When Cu2Fe3O24P6Ti (space group P1) is calculated with hybrid DFT (HSE06), the calculated lowest direct bandgap is 0.37 eV.